Calculated properties

calcium pyrotantalate (C2/m), Hf_Ta, 1 in 6 by PBEsol => total magnetization of the cell 0.990 μB, maximum atom-resolved spin moment 0.246 μB